## monoclinic hafnium(IV) oxide [P2_1/c, no. 14], complex of hafnium-site silicon and hafnium-site strontium, charge -1, spin 1/2, about C1 symmetry, nucleus: Hf with 7 O at 2.01 to 2.33 Å, 2.1 Å from the atom with the most spin
HSE results
remark: this charge is never the stable one; the isotropic part lacks core polarization
isotropic ¹⁷⁷Hf hyperfine coupling a: -11.0 MHz
axial ¹⁷⁷Hf hyperfine coupling b (A∥ = a + 2b): 0.63 MHz